First-principles data

amorphous Si2N2O with 1.7 NH2, 3.4 OH and 3.4 NH per nm², tetrakis(dimethylamido)hafnium adsorbed on a full inhibitor layer of (dimethylamino)trimethylsilane (bound by SiMe3(NMe2) + H* → SiC3H9* + C2H7N; 2.5 per nm²), less one molecule per cell,, 1.18 nm² cell; r2SCAN+rVV10 (remark: one patch of a glass that a learned potential made; the slab has a lower form); d(H_ads–O_surf), shortest: 2.41 Å; precursor Hf height above the top non-hydrogen atom of the undisturbed layer: 1.6 Å; net charge of the adsorbed molecule by Bader charge analysis: 0.01 e
amorphous WO3 with 4.1 OH per nm² (a model of tungsten's native oxide), carrying the product of O-H* + MoO2Br2 → O-MoO2Br* + HBr, H2 adsorbed, 1.46 nm² cell; r2SCAN+rVV10 (remark: one patch of a glass that a learned potential made); d(H_ads–O_surf), shortest: 2.72 Å; net charge of the adsorbed molecule by Bader charge analysis: 0.01 e